| compound | space group | functional | calculated band gap [eV] |
|---|---|---|---|
| orthorhombic Y₂Rh₄AlGa₃ | Amm2 | optB86b-vdW | 0.00 |